Simulation summary

formula; space group; case; functional; remark; result; experiment
Sn4As3Se; I4/mmm; -; DFT-r2SCAN; -; volume 24.5 Å³/atom; -
LiGa3SnP4; R3m; (0001) face; r2SCAN+rVV10; may be polar; surface energy 0.60 J/m2; -
AlCl3; R-3c; -; DFT-r2SCAN; -; energy of formation -1.64 eV/atom; AlCl3 (hexagonal): formation enthalpy = -704.2 kJ/mol, or -1.825 eV/atom (298 K)
CoHf3Ti3TaO16; P1; -; the Bethe-Salpeter equation (on r2SCAN's bands); -; "binding energy of the lowest singlet exciton by the Bethe-Salpeter equation 1.517 eV; height of the lowest singlet exciton above the lowest triplet 684.3 meV"; -
Ca3SnI2; P-3m1; -; r2SCAN+rVV10; -; volume 36.6 Å³/atom; -
Ca3SnTe4; P4/mmm; -; DFT-HSE06; -; calculated least direct gap 0.97 eV; -
3R-MoS2; -; -; r2SCAN+rVV10 with the gap of HSE06, with independent particles; -; "film's extinction coefficient k at 365 nm 2.35; film's refractive index n at 365 nm 3.87"; -
Mg2In4Se3S5; Cm; -; r2SCAN+rVV10; -; "shear modulus 25 GPa; Young's modulus 67 GPa"; -